| crystal | space group | functional | bulk modulus [GPa] |
|---|---|---|---|
| K2HgSeTe | P2_1/m, monoclinic | MACE-MPA-0 (machine-learned potential) | 13 |
| Cu8P | I4/mmm, tetragonal | DFT (PBEsol) | 166 |